According to DFT-HSE06, BiGa4PSb2 (R3m) (remark: doubtful: it includes the strain energy of another functional's geometry) has a heat of formation of -0.19 eV atom⁻¹.